| formula | space group | method | result |
|---|---|---|---|
| rhombohedral Mg3In2 | R-3m, no. 166 | r²SCAN | worst-axis resistivity scaling figure of merit ρ0 × λ 12.4 ×10⁻¹⁶ Ω m² |
| tetragonal LaSc | P4/mmm, no. 123 | r²SCAN | average QTAIM atomic volume of La 32.4 Å3; average QTAIM atomic volume of Sc 29.2 Å3 |